Computed values

Crystal, Functional, Energy from the start [eV]
"Si: the Si(001) surface with 2 Br and 1 H added, and 2 Si removed, structure 9d7768", PBEsol, 0.60